formula; case; method; strongest attractive force pulling the hydrogen atom back towards the surface [eV/Å]; H rise at F_max [Å]; trajectory angle to the surface normal upon detachment of the hydrogen [degrees]; E_∥ of H as it clears the surface [eV]; E_k(slab) when the H gets clear of the surface [eV]; largest slab-atom displacement at the moment the ejected H comes clear [Å]
hydroxylated m-HfO2 (001) with bridging OH at 7.6 per nm²; recoil ejection of H from the surface, one trajectory with 6.641 eV imparted along the outward normal to the topmost atom, H, held to the surface by 1 H-O bond, 1.06 nm² surface cell at 0 K; r2SCAN molecular dynamics; 5.32; 0.71; 56; 0.84; 0.08; 0.18